Calculated properties

crystal & space group & case & functional & κ$_L$ [W m-1 K-1] & phonon thermal conductivity of the isotopically pure crystal [W m-1 K-1] & lattice thermal conductivity at a grain size of 100 nm [W m-1 K-1] & phonon thermal diffusivity [mm²/s] & C$_V$ [MJ/(m³ K)] & heat-capacity-weighted relative anharmonic linewidth (% of phonon frequency) \\
\hline
NiV3O8 & P1 & at 600 K & r²SCAN+U & 2.8 & 2.8 & 2.4 & 0.85 & 3.31 & 7.2 \\
BaRhF$_5$ & P2$_1$2$_1$2$_1$, no. 19 & for T = 300 K & r²SCAN & 1.3 & 1.3 & 1.2 & 0.54 & 2.47 & 3.4 \\